First-principles data

Calculations on an In substitutional on Zn (In_Zn) (site 2 of 3) in trigonal Cd3Zn3Se2Te4 in P3m1, trigonal (1 in 9) with HSE yield a calculated maximum bandgap in the neighbourhood of the Fermi energy of 0.885 eV and a calculated HOMO-LUMO gap of 0.000 eV. With SevenNet-l3i5+D3(BJ) (machine-learned potential), we obtain for monoclinic CdZn5Te6 in Cm, monoclinic an average volume per atom of 29.4 Å³/atom. Calculations on a neutral Cu interstitial in GaAl2N2As in P1 (24-atom cell) with GGA-PBEsol yield a mean density of states in a window of roughly ±0.4 eV centred on EF of 0.128 states/eV per atom. With rev-vdW-DF2, we obtain for a Zn substitutional on Pt (Zn_Pt) in tetragonal SrPtGa3 in I4mm, tetragonal (1 in 5) a mean density of states in a window of roughly ±0.4 eV centred on EF of 0.412 states/eV per atom. Calculations on a (1 1 0) slab of cubic TaCo2Al in Fm-3m, cubic (4.2 Å film) with DFT-LDA yield a magnetic moment per atom of 0.00 μB per atom. With optB86b-vdW, we obtain for a (10-11) slab of rhombohedral Pt3Ag2 in R-3m, rhombohedral (9.6 Å film) (remark: doubtful: it includes the strain energy of another functional's geometry) a surface energy per unit area of 1.88 J m-2. With GGA-PBEsol, we obtain for a neutral N vacancy (next to 2 Mo and 4 Nb) in NbMoN2 in Pmma (32-atom cell) a mean density of states in a window of roughly ±0.4 eV centred on EF of 0.420 states/eV per atom. With GGA-PBEsol, we obtain for an As substitutional on N (As_N) (6-fold site) in orthorhombic Sr2BN2F in Pnma, orthorhombic (1 in 16) a calculated maximum bandgap in the neighbourhood of the Fermi energy of 2.315 eV and a calculated HOMO-LUMO gap of 2.315 eV. With GGA-PBEsol, we obtain for a (0 0 1) slab of orthorhombic BaHfSe3 in Cmcm, orthorhombic (5.2 Å film) a CBM depth below vacuum of 3.54 eV. With r²SCAN, we obtain for a neutral O vacancy (site 4 of 4) in CaSb2O4 in C2/m (28-atom cell, from the pure elements) (remark: doubtful: it includes the strain energy of another functional's geometry) a defect formation enthalpy ΔHf of 4.03 eV. With r2SCAN+SOC, we obtain for a neutral Ta vacancy (V_Ta) in tetragonal Ti4TaGe3 in I4/mcm, tetragonal (32-atom cell, from the pure elements) (remark: doubtful: it includes the strain energy of another functional's geometry) a defect formation enthalpy ΔHf of 1.99 eV. Calculations on neutral H at an interstitial site (H_i) in tetragonal Ti3AuAl2 in P4/mmm, tetragonal (24-atom cell) with rSCAN yield a mean density of states in a window of roughly ±0.4 eV centred on EF of 0.798 states/eV per atom. Calculations on a neutral N vacancy (V_N) (site 1 of 3) in triclinic Zr7C2N5 in P-1, triclinic (28-atom cell, from the pure elements) with GGA-PBEsol yield a defect formation enthalpy ΔHf of 3.23 eV. Calculations on the (100) surface of LaIr2Al2 in P4/nmm (10.7 Å film) with r2SCAN+D3(BJ) yield an E_vac − EF of 3.92 eV. Calculations on a Zr substitutional on Ti (Zr_Ti) in monoclinic BaTiS4 in C2/c, monoclinic (1 in 8) with GGA-PBEsol yield a ΔE_sub of -0.49 eV. With r²SCAN, we obtain for a (1 0 1) slab of tetragonal Ag9Cu in P4/mmm, tetragonal (11.3 Å film) (remark: doubtful) an E_vac − EF of 4.18 eV. With RS-DDH, we obtain for a Cd substitutional on In (Cd_In) in cubic ZrAuIn in F-43m, cubic (1 in 8) (remark: doubtful) a calculated maximum bandgap in the neighbourhood of the Fermi energy of 0.370 eV, a total magnetization of the cell of 0.238 μB and a highest spin moment of any atom of 0.016 μB. Calculations on a (110) film of Rb2TeO2F4 (about 10 Å thick ({10-10} on the underlying hexagonal axes), with Cs for the outermost Rb) with TASK yield a calculated bandgap of 4.59 eV. With r²SCAN, we obtain for a neutral Ge vacancy (V_Ge) (next to 4 Ge) in tetragonal ordered Ge0.8Si0.2 in I41/amd, tetragonal (50-atom cell) a mean radial shift ⟨Δr⟩ of the defect's first neighbours (negative if inward) of -0.274 Å and a maximum atomic displacement in the host lattice of 0.373 Å. With r²SCAN, we obtain for monoclinic YAu4 in C2/m, monoclinic a mean density of states in a window of roughly ±0.4 eV centred on EF of 0.267 states/eV per atom. With PET-OMAD-S (machine-learned potential), we obtain for trigonal Ti12Al2SnPb in P3m1, trigonal a ΔEf of -0.25 eV per atom. Calculations on a two-dimensional (2D) nanosheet of monoclinic Ti2Pt3S5Se5 in Cm, monoclinic (1 layer) with HSE06+D3(BJ) (remark: doubtful: this k-mesh is coarse for a metal) yield an ionization potential (IP) of 6.24 eV. Calculations on a (1 1 0) slab of tetragonal MgHfZrZn in P4mm, tetragonal (6.5 Å film) with BLYP yield an E_vac − EF of 2.64 eV. Calculations on a Cd substitutional on W (Cd_W) in D019 WIr3 (1 in 6) with GGA-PBEsol yield a ΔE_sub of 1.77 eV. Calculations on V substituting for Ti (site 1 of 3) in Ti5Sn2 in C2/m (1 in 20) with r²SCAN yield a cell parameter a of 9.764 Å, a unit cell dimension b of 3.711 Å, a length of lattice vector c of 7.041 Å, an avg. dopant–NN distance (12 neighbors) of 2.923 Å and a relative change in mean atomic volume of 0.002 %. Calculations on a Pb substitutional on Ti (Pb_Ti) (site 4 of 4) in monoclinic HfTi4NbN6 in Pm, monoclinic (1 in 8) with rVV10 (remark: doubtful: it includes the strain energy of another functional's geometry) yield a ΔE_sub of 7.66 eV. With N12, we obtain for monoclinic Hg2AlIn7Sb8Te2 in Pm, monoclinic a calculated bandgap of 0.00 eV. Calculations on the (11-20) surface of SrCuBi in P63/mmc (6.9 Å film) with MACE-MPA-0 (machine-learned potential) yield a surface energy per unit area of 0.67 J m-2. Calculations on a (1 0 0) slab of monoclinic Fe2Pd8Sb in C2/m, monoclinic (13.3 Å film) with HSE yield a mean density of states in a window of roughly ±0.2 eV centred on EF of 0.311 states/eV per atom, a spin polarization around the Fermi energy of -20.24 % and a highest spin moment of any atom of 3.788 μB. Calculations on the (100) surface of ScTiTaO6 in P42nm (4.7 Å film) with LDA+U (remark: doubtful: it includes the strain energy of another functional's geometry) yield a surface energy per unit area of 1.37 J m-2. Calculations on the (100) surface of Cd4ZnS5 in Imm2 (6.1 Å film) with SG4 (remark: doubtful: it includes the strain energy of another functional's geometry) yield a surface energy per unit area of 0.41 J m-2. Calculations on a (1 0 0) slab of tetragonal CaBe2N2 in I4/mcm, tetragonal (11.1 Å film) with TASK yield a CBM depth below vacuum of 1.52 eV.